Compound, Space group, System, Functional, Remark, Highest zone-center phonon [cm⁻¹]
ScGaAl2N4, P4mm, uniaxial [100] strain of -1%, PBE, without LO-TO splitting, 727